Calculated properties

orthorhombic Ga₅Ir₂Sc₅ in #71 by r²SCAN → optical dielectric constant (real part, 633 nm) 4.4, dielectric loss factor ε″ at 633 nm wavelength 19
monoclinic N₅OTi₆ in #12 by r²SCAN → average Bader charge of Ti 1.79 e, average Bader charge of O -1.47 e, average Bader charge of N -1.86 e
CaGeSeO6 in P312 by r²SCAN → electron effective mass 0.62 m0
orthorhombic La₂Pd₃Si₅ in #72 by r²SCAN → ω_p 3.29 eV, √⟨v_F²⟩ 5.28 ×10⁵ m/s, product of resistivity and mean free path 25.5 ×10⁻¹⁶ Ω m², smallest principal plasma frequency 2.44 eV, maximum plasma frequency 4.03 eV, resistivity × MFP along the best axis 17.9 ×10⁻¹⁶ Ω m²